Computed values

formula & space group & case & method & remark & result \\
\hline
triiron silicide & P63/mmc, no. 194 & In at the Si position (In_Si), 25% In doping & vdW-DF-cx & - & density of states within about 0.4 eV of the Fermi level 0.929 states/eV per atom; spin polarisation near the Fermi level -19.86 %; net spin moment of the cell 24.11 μB; largest spin moment on one atom 2.043 μB \\
SrMgPtGa2 & C2, no. 5 & - & BLYP & - & density of states within about 0.4 eV of the Fermi level 0.488 states/eV per atom \\
ScRhAu2 & P4/mmm & Hf substituting for Sc, 1 in 8 & r²SCAN+SOC & - & density of states within about 0.4 eV of the Fermi level 0.219 states/eV per atom \\
L12 TiRh3 & - & Re at the Ti position (Re_Ti), site fraction 1/8 & optB88-vdW & - & density of states within about 0.4 eV of the Fermi level 0.782 states/eV per atom \\
rock salt scandium monosulfide & - & - & HSE & - & density of states within about 0.4 eV of the Fermi level 0.444 states/eV per atom \\
Nb8RuAl3C4 & Imm2, no. 44 & neutral native Ru interstitial (Ru_i), 32-atom supercell & HSE & - & density of states within about 0.4 eV of the Fermi level 0.369 states/eV per atom \\
Zr7Te & Fm-3m, no. 225 & Cl at the Te position (Cl_Te), site fraction 1/4 & GGA-PBEsol & - & density of states within about 0.4 eV of the Fermi level 1.206 states/eV per atom \\
CaYAgAl & F-43m & - & DFT-LDA & - & density of states within about 0.4 eV of the Fermi level 0.619 states/eV per atom \\
PtNi7Ge5Si3 & Pm, no. 6 & - & optB88-vdW & - & density of states within about 0.4 eV of the Fermi level 0.307 states/eV per atom \\
Al2PAs & C2/m & - & r²SCAN+SOC & - & density of states within about 0.4 eV of the Fermi level 0.175 states/eV per atom \\
Ca2IrPt3Al4 & P-4m2 & neutral Ne interstitial, 30-atom cell & GGA-PBEsol & - & density of states within about 0.4 eV of the Fermi level 0.407 states/eV per atom \\
Y7Sc7Te2Se12 & P1, no. 1 & pair in the close arrangement & TM & - & density of states within about 0.4 eV of the Fermi level 0.570 states/eV per atom \\
HfTiW14 & Cmmm & - & vdW-DF2 & - & density of states within about 0.4 eV of the Fermi level 0.476 states/eV per atom \\
Nb2Rh3Ni3 & Pmmm, no. 47 & neutral O interstitial defect (O_i), 32-atom supercell & r²SCAN & - & density of states within about 0.4 eV of the Fermi level 0.601 states/eV per atom \\
YRh2GaSi & P4/nmm & - & GGA-PBEsol & - & density of states within about 0.4 eV of the Fermi level 0.567 states/eV per atom \\
La4SbTe7 & P-4m2, no. 115 & Se at the Te position (Se_Te) (site 2 of 5), site fraction 1/14 & HSE & doubtful & density of states within about 0.4 eV of the Fermi level 0.145 states/eV per atom \\